Computed values

Q: What does optB88-vdW//rev-vdW-DF2 give for BH2 adsorbed on Mo(111) (remark: the same calculation in rev-vdW-DF2 missed its lab check)?
A: The formation energy referenced to gas-phase BH₃ and H₂ is -2.32 eV.